crystal & symmetry & system & theory & result \\
\hline
PdPtBi2 & P-3m1 & - & WC & DOS within ~0.4 eV of E_F 0.479 states/eV per atom \\
Ca2LaIr & Pnma & (010) face, 9.6 Å thick & DFT-r2SCAN & surface formation energy 0.6 J m-2 \\
Pd3CuIn2 & P4/mmm & (110) face, 6.9 Å thick & DFT-PBEsol & work function Φ 4.7 eV \\
Cd3Hg2ZnTe6 & Pm & - & HSE12s & computed maximum gap around the Fermi energy 0.995 eV; computed HOMO-LUMO gap 0.995 eV \\